Simulation summary

Formula; Symmetry; Case; experiment; Functional; Remark; Result
GaAlAsSb; P3m1; -; -; DFT-PBE; -; "lattice constant a 4.210 angstrom; unit-cell parameter c 6.951 angstrom; calculated density 4.567 g/cm³; mean nearest-neighbour (NN) spacing 2.544 angstrom; average distance from As to its 4 nearest neighbors 2.533 angstrom"
WTaS3Se; Pm; -; -; PBE+D3(BJ); -; electronic density of states near the Fermi level (within about 0.4 eV) 0.421 states/eV per atom
MgO; -; (1 1 0) face, 9.0 Å film; MgO (Fm-3m): electron affinity 1.2 eV; PBE+D3; -; EA 2.63 eV
rhombohedral Ga4C3; R-3m; neutral C_{i} center, 28-atom cell, C-rich; -; DFT-PBEsol; doubtful; formation energy E_f 4.55 eV